Calculated properties

According to GGA-PBEsol, ZrInTe(1 0 0) (I4/mmm) (8.0 Å slab) has a work function of 4.4 eV.
At the r2SCAN+SOC level, CaHgBr2 (R-3m) (remark: doubtful: it includes the strain energy of another functional's geometry) shows an enthalpy of formation of -1.7 eV atom⁻¹.
At the GAM level, Ca substituting for In in rock-salt InP (Fm-3m) (1 in 16) shows a D(E) averaged from about 0.4 eV below to about 0.4 eV above E_F of 0.526 states/eV per atom.
At the HSE06 level, neutral V_{P} (site 4 of 5) in In5GaP5Sb (Pmm2) (24-atom supercell) shows a theoretical energy of the lowest unoccupied state relative to the highest occupied state of 0.000 eV.
At the HSE06 level, PtSn2(0 0 1) (P2_1/c) (12.0 Å slab) shows a D(E) averaged from about 0.2 eV below to about 0.2 eV above E_F of 0.318 states/eV per atom.
At the GGA-PBEsol level, Au_{Ga} (4-fold site) in Sr2ZnGa3Al4 (P-4m2) (site fraction 1/12) shows a D(E) averaged from about 0.4 eV below to about 0.4 eV above E_F of 0.268 states/eV per atom.
According to HSE06+D3(BJ), a 2D form of InSbO3 (R-3) (layer count 1) (remark: doubtful: it includes the strain energy of another functional's geometry) has an enthalpy of formation of -1.4 eV atom⁻¹.
At the HSE06 level, GeSi3C3Sn (Amm2) shows a theoretical E_gap of 0.0 eV.
According to LDA, Pb3Sn3SeTe5 (P2/m) (remark: doubtful: it includes the strain energy of another functional's geometry) has an enthalpy of formation of -0.3 eV atom⁻¹.
At the r²SCAN level, Li3PTe4 (Pmn21) (remark: doubtful) shows a mean clamped-ion dielectric constant of 6.163 and a n_avg (long-wavelength limit, mean over directions) of 2.483.
According to r²SCAN, neutral V_{Pt} (site 2 of 2) in Pt6PdNi8 (C2/m) (vs. pure elements, 30 atoms/cell) has a ΔE_f of 1.4 eV.
At the r²SCAN level, trirutile MgBi2O6(0 0 1) (14.7 Å slab) shows a γ_surf of 1.7 J/m2.
According to r²SCAN, neutral V_{Mn} in HfMnInS3 (Cmcm) (vs. pure elements, 36 atoms/cell) (remark: not the ground state) has a ΔE_f of 0.1 eV.
According to HISS, Pb substituting for Al (6-fold site) in Y3Ag2Al7 (C2/m) (1 in 21) has a D(E) averaged from about 0.4 eV below to about 0.4 eV above E_F of 0.258 states/eV per atom.
At the r2SCAN+rVV10 level, Au_{Cu} in AgCuF6 (R-3) (site fraction 1/4) shows a theoretical largest spacing between adjacent energy levels near the Fermi level of 0.217 eV and a theoretical energy of the lowest unoccupied state relative to the highest occupied state of 0.000 eV.
At the HSE12s+SOC level, the (010) surface of ZrNb2C3 (Immm) (6.8 Å film) shows a D(E) averaged from about 0.2 eV below to about 0.2 eV above E_F of 0.203 states/eV per atom.